First-principles data

| Crystal | Case | Functional | Remark | Displacement of Er from the lattice site [Å] |
|---|---|---|---|---|
| diamond cubic silicon | substitutional Er atom, relaxed off-site Er configuration, +1 charge state | r²SCAN | rough, as its electronic state depends on the k-points | 0.84 |